[TM] Au₅Ag (#189), (101̄0) surface, 17.2 Å thick: work function = 4.94 eV
[HSEsol] Sc2Zn3In3 (Pmmm), Nb substituting for Sc, 12.5% Nb: density of states within about 0.4 eV of the Fermi level = 0.326 states/eV per atom
[HSE06] wurtzite GaN (P63mc), Te substituting for Ga, 1 in 18 (remark: doubtful: it includes the strain energy of another functional's geometry): substitution energy = 7.52 eV
[HSE06] HNiOF (R3m), neutral O vacancy, 28-atom cell, from the pure elements (remark: doubtful: it includes the strain energy of another functional's geometry): formation energy = 3.94 eV
[N12] Cs₂LiAgCl₄ (#99): median energy of the optical transitions = 9.687 eV
[PBEsol] DyAgPb (#186), (112̄0) surface, 4.8 Å thick: magnetic moment = 1.59 μB/atom
[r2SCAN+rVV10] Ti4MoWSe2Te10 (Cm): volume = 26.1 Å³/atom
[r2SCAN] Ag3InSn2 (Cmcm), (010) surface, 8.5 Å film: density of states within about 0.2 eV of the Fermi level = 0.393 states/eV per atom
[r2SCAN] BaPdZn2 (R3m): density of states within about 0.4 eV of the Fermi level = 0.511 states/eV per atom
[r2SCAN] CuMoO₄-III (remark: not the ground state): density of states within about 0.4 eV of the Fermi level = 0.040 states/eV per atom, spin polarisation near the Fermi level = -2.20 %, largest spin moment on one atom = 0.670 μB
[optB88-vdW] TiAl₃N₄ (#139), (100) surface, 10.3 Å thick (remark: doubtful: it includes the strain energy of another functional's geometry): surface energy = 1.52 J/m2
[LDA] LaScAl₂ (#123), (110) surface, 5.0 Å thick: work function = 3.13 eV
[N12] TaVPt₄Ni₂ (#21): density of states within about 0.4 eV of the Fermi level = 0.770 states/eV per atom, spin polarisation near the Fermi level = 7.58 %, largest spin moment on one atom = 0.397 μB
[AM05] FeGaAl (#107), neutral antisite iron on the gallium sublattice, supercell of 27 atoms (remark: doubtful: the moment doesn't fit the electron count, so bands are partly filled on this k-mesh): net spin moment of the cell = 5.225 μB, largest spin moment on one atom = 2.707 μB
[r2SCAN] SnPbSb₂O₄Cl₂ (#38): hole mass (harmonic mean over directions) = 1.049 m_e
[HISS] TiVMoCo (#216): density of states within about 0.2 eV of the Fermi level = 0.222 states/eV per atom